DFT results

KAg3Mn(CN)6 [P312] / r²SCAN shifted to the HSE06 gap / ordinary-ray index of refraction at a wavelength of 589 nm 1.78 / real part of the refractive index for E ∥ c at 589 nm 1.89
SnHg2Rb2Te4 [C2/m, monoclinic] / r²SCAN+rVV10 shifted to the HSE06 gap / principal index of refraction at λ = 589 nm with vibration direction 10° from c 3.25 / refractive index at 589 nm nearly normal to the bc plane 3.71 / refractive index n_b at 589 nm 3.74
PbK2P4O12 [I-4, tetragonal] / r²SCAN shifted to the HSE06 gap with spin–orbit coupling / ordinary-ray index of refraction at a wavelength of 589 nm 1.65 / real part of the refractive index for E ∥ c at 589 nm 1.67
tungsten trichloride (WCl3) [P1, triclinic] / r²SCAN+U+rVV10 shifted to the HSE06 gap / principal index of refraction at λ = 589 nm with vibration direction 49° from c 2.94 / real part of the refractive index at 589 nm with the electric field 24° off the b axis 3.03 / refractive index for 589 nm light polarised at an angle of 24° to the a-axis 3.38